crystal; space group; functional; E_f [eV atom⁻¹]
Ga2TeS2; I41md, tetragonal; r²SCAN+rVV10; -0.69
Th16As2O29; Fmm2, orthorhombic; r²SCAN; -3.79
Li3TaO4; C2/m, monoclinic; r²SCAN+rVV10; -2.75
Ra5Sc4O11; Cmce, orthorhombic; r²SCAN; -3.25
K2BeO2; P21/c, monoclinic; r²SCAN; -2.01
AcPd2In3; P6/mmm, hexagonal; GGA-PBE; -0.60
Ca2ZrNbSb2; P-4m2, tetragonal; r²SCAN; -0.80
EuGa2H2; P-3m1, trigonal; r²SCAN; -0.53